PBEsol ΔSCF on r2SCAN geometries run on wurtzite AlN (P63mc), Ge on Al's site next to Zn on Al's site, charge 0, atom: Ge with 4 N at 1.83 to 1.89 Å, part of the defect (remark: such values missed their lab check) finished: Ge 2p core-level binding energy shift relative to substitutional Ge on the Al site in charge state +1 = -0.61 eV
r2SCAN ΔSCF run on diamond-cubic germanium, Sn_Ge–F_i, at the measured lattice, charge +1, atom: Ge with 1 F at 1.88 Å and 3 Ge at 2.42 to 2.43 Å, 1.9 Å from the defect (remark: such values missed their lab check; one k-point can split like atoms by about 0.3 eV) finished: Ge 2p core-level shift (CLS) referenced to the ideal bulk crystal = 0.91 eV, initial-state component of the germanium 2p XPS chemical shift, referenced to the defect-free host = 0.74 eV, core-hole screening component of the germanium 2p XPS chemical shift vs. the defect-free crystal = 0.17 eV